First-principles data

- A-lanthanum sesquioxide, Al on the La site paired with Y on the La site (AlLa–YLa), charge 0, C1 but nearly Cs symmetry: PBEsol at r²SCAN's lattice average Al–O bond length over 4 bonds to the defect Al 1.810 Å